DFT results

A15 Mo3Pt (space group Pm-3n), slab: large; RPBE; difference in energy of adsorption (N minus O) at the GGA-RPBE level -0.11 eV